DFT results

* V4Ge2CN (P-3m1, trigonal): r²SCAN V 3d orbital occupancy per atom 3.8, centre of gravity of the occupied V 3d states with respect to the Fermi energy -2.72 eV, Ge 4s orbital occupancy per atom 1.5, centre of gravity of the occupied Ge 4s states with respect to the Fermi energy -9.16 eV, Ge 4p orbital occupancy per atom 2.8, centre of gravity of the occupied Ge 4p states with respect to the Fermi energy -3.83 eV
* LaNi6Ga6 (Immm): r²SCAN Ga 4s orbital occupancy per atom 1.2, centre of gravity of the occupied Ga 4s states with respect to the Fermi energy -6.66 eV, Ga 4p orbital occupancy per atom 2.2, centre of gravity of the occupied Ga 4p states with respect to the Fermi energy -3.94 eV
* BaSr2MgSi2O8 (P-3m1): r²SCAN Ba 5p orbital occupancy per atom 5.9, mean energy of the filled barium 5p states measured from the valence band edge -10.24 eV, Si 3p orbital occupancy per atom 0.9, mean energy of the filled silicon 3p states measured from the valence band edge -3.54 eV, O 2p orbital occupancy per atom 5.3, mean energy of the filled oxygen 2p states measured from the valence band edge -2.06 eV
* AgBi2RuO6 (R3, rhombohedral): r²SCAN Ru 4d orbital occupancy per atom 5.7, mean energy of the filled ruthenium 4d states measured from the valence band edge -4.15 eV, O 2p orbital occupancy per atom 4.9, mean energy of the filled oxygen 2p states measured from the valence band edge -3.60 eV
* Ba2IrIn6 (P-3m1, trigonal): r²SCAN In 5p orbital occupancy per atom 2.1, centre of gravity of the occupied In 5p states with respect to the Fermi energy -2.49 eV
* Ti4Co7Sn6 (R-3m, rhombohedral): r²SCAN Sn 5p orbital occupancy per atom 3.1, centre of gravity of the occupied Sn 5p states with respect to the Fermi energy -3.63 eV
* Li8GeO6 (P6_3cm, hexagonal): r²SCAN Ge 4s orbital occupancy per atom 0.5, mean energy of the filled germanium 4s states measured from the valence band edge -6.92 eV, Ge 4p orbital occupancy per atom 1.0, mean energy of the filled germanium 4p states measured from the valence band edge -4.19 eV, O 2p orbital occupancy per atom 5.3, mean energy of the filled oxygen 2p states measured from the valence band edge -1.84 eV
* CoTiTe2 (Cmce, orthorhombic): r2SCAN+rVV10 Co 3d orbital occupancy per atom 7.9, centre of gravity of the occupied Co 3d states with respect to the Fermi energy -2.26 eV, Ti 3d orbital occupancy per atom 3.0, centre of gravity of the occupied Ti 3d states with respect to the Fermi energy -2.17 eV, Te 5s orbital occupancy per atom 1.8, centre of gravity of the occupied Te 5s states with respect to the Fermi energy -11.80 eV
* Cu6NbO8 (F222, orthorhombic): r2SCAN+U Cu 3d orbital occupancy per atom 9.3, centre of gravity of the occupied Cu 3d states with respect to the Fermi energy -4.61 eV, Nb 4d orbital occupancy per atom 2.4, centre of gravity of the occupied Nb 4d states with respect to the Fermi energy -6.15 eV, O 2p orbital occupancy per atom 5.1, centre of gravity of the occupied O 2p states with respect to the Fermi energy -5.17 eV
* Sr2Au3ZnAl4 (P-4m2): r²SCAN Au 5d orbital occupancy per atom 9.6, centre of gravity of the occupied Au 5d states with respect to the Fermi energy -5.37 eV, Zn 3d orbital occupancy per atom 10, centre of gravity of the occupied Zn 3d states with respect to the Fermi energy -7.52 eV, Al 3p orbital occupancy per atom 2.6, centre of gravity of the occupied Al 3p states with respect to the Fermi energy -2.78 eV
* LiTl2CmCl6 (P-1, triclinic): r2SCAN+rVV10 Tl 6s orbital occupancy per atom 2.0, mean energy of the filled thallium 6s states measured from the valence band edge -2.77 eV, Tl 6p orbital occupancy per atom 0.6, per-atom curium 6d orbital population (occupied states) 1.7, per-atom curium 5f orbital population (occupied states) 7.1, occupied Cm 5f band center relative to the VBM -1.15 eV
* C8H10Cu2I3NO2 (P-1, triclinic): r2SCAN+rVV10 C 2p orbital occupancy per atom 2.5, mean energy of the filled carbon 2p states measured from the valence band edge -7.15 eV, O 2p orbital occupancy per atom 4.3, mean energy of the filled oxygen 2p states measured from the valence band edge -5.95 eV, I 5p orbital occupancy per atom 5.5, mean energy of the filled iodine 5p states measured from the valence band edge -2.78 eV